First-principles data

hybrid DFT (HSE06) gives orthorhombic CuRhSiS4 [Imma] a theoretical least direct gap of 1.80 eV and a theoretical band gap with spin-orbit coupling of 1.80 eV.
r²SCAN+rVV10 predicts that C12H14Cl2 [P21/c] has an elastic constant (C46) of 6.4 GPa.